{"compound": "Cu4OSe", "space_group": "P-43m", "system": "(110) facet, 9.9 Å thick", "method": "HSE06", "theoretical VBM–CBM gap [eV]": 0.68}